Simulation summary

rev-vdW-DF2 gives rhombohedral Sr2SnI6 (R-3m) a calculated E_g of 1.89 eV.